r2SCAN+rVV10 run on VMoPt14 [P4/mmm], neutral Pt vacancy (site 1 of 5), 32-atom cell (remark: doubtful) finished: total spin magnetic moment of the cell = 1.122 μB
optPBE-vdW run on Y6SiS5 [C2/m], indium dopant on an yttrium site (site 1 of 2), 1 of 18 replaced finished: DOS near EF (about ±0.4 eV) = 0.353 states/eV per atom
DFT (r2SCAN) run on Pt2Ni3 [I4/mmm] finished: DOS near EF (about ±0.4 eV) = 1.124 states/eV per atom, degree of spin polarisation around EF = -61.72 %, largest single-site spin moment (m_max) = 0.856 μB
r2SCAN+rVV10 run on ZrSn4S4Se6 [P3m1], neutral antisite zirconium on the tin sublattice (site 3 of 4), 45-atom host supercell, chemical potentials taken from the elemental phases finished: defect formation enthalpy ΔHf = -2.7 eV
DFT (PBEsol) run on Mg2Zn3S5 [Imm2], neutral Zn vacancy (site 2 of 2), 30-atom cell, from the pure elements (remark: doubtful) finished: defect formation enthalpy ΔHf = 4.4 eV
hybrid DFT (HSE06) run on ScCr6Ge6(10-11) surface [P6/mmm], 3.8 Å slab finished: work function φ = 4.6 eV
DFT (r2SCAN) run on orthorhombic YNiO3 perovskite(100) surface, 8.2 Å slab finished: average nearest-neighbor distance = 1.948 Å, z_max − z_min of the slab's atomic positions = 7.307 Å, closest atom–atom distance = 1.830 Å
DFT (PBEsol) run on Ti2TaRu3 [Cmmm], (010) surface, 6.5 Å film finished: specific surface energy = 2.7 J m⁻²
DFT-LDA run on Sc3AsS2 [P-3m1] finished: calculated band gap = 0.0 eV
r2SCAN+rVV10 run on SnSbAs2 [R3m], Al substituting for Sn, 1 in 7 finished: unit cell dimension a = 3.948 Å, cell parameter along the c axis = 23.25 Å, average bond length at the dopant site (3 nearest neighbors) = 2.426 Å, change in average atomic volume = 1.728 %
r2SCAN+SOC run on YScTe [P4/nmm], (100) surface, 12.6 Å film (remark: doubtful: it includes the strain energy of another functional's geometry) finished: specific surface energy = 0.9 J m⁻²
OFR2 run on Sc2Ir6B(111) surface [Fm-3m], 13.8 Å slab finished: DOS near EF (about ±0.2 eV) = 0.711 states/eV per atom
hybrid DFT (HSE06) run on Ti7Mn2(110) surface [C2/m], 11.5 Å slab (remark: doubtful: it includes the strain energy of another functional's geometry) finished: specific surface energy = 2.4 J m⁻²
DFT (r2SCAN) run on Lu2Sc2HfN4 [Cm] finished: E_form = -1.9 eV atom⁻¹
r2SCAN+SOC run on SrRuSi3(100) surface [I4mm], 4.2 Å slab finished: calculated band gap = 0.0 eV
hybrid DFT (HSE06) run on ordered Cs0.5Na2.5Bi(11-20) surface [P3m1], 10.9 Å slab finished: calculated band gap = 0.5 eV